Computed values

Q: What does DD-r²SCAN give for the point defect N_O in baddeleyite (zirconia) (in its lowest form at each charge) (remark: not checked against measurements)?
A: The charge-state -1 relaxation volume, Fermi level pinned to the valence band edge is 3.5 Å³, the relaxation volume for q = -1, EF at the CBM is 3.2 Å³, the gradient of formation energy against tensile biaxial strain, (001) plane, charge -1, p-type limit (EF at VBM) is -65 meV/% and the ∂E_form/∂ε for [100] uniaxial loading with free lateral relaxation, tensile strain positive, charge -1, Fermi energy at the VBM is -61 meV/%.